DFT results

With DFT-HSE06, we obtain for the cadmium-magnesium pair (Cd_Ga–Mg_Ga) in alpha-gallium mononitride (charge 0, spin 1, about Cs symmetry, nucleus: Ga with 4 N at 1.92 to 1.94 Å, 1.92 Å from the atom with the most spin, mean of 2 alike) a ⁶⁹Ga quadrupole coupling constant of 8.06 MHz, a η_EFG of 0.47, an integrated spin magnetization in the atom's Voronoi volume of -0.006 electrons, a Ns↑ − Ns↓ in the atom's PAW sphere of -0.006 electrons, a net p-electron spin within the atom's projector augmented-wave sphere of -0.010 electrons and an integrated d spin density inside the atomic PAW sphere of 0.009 electrons.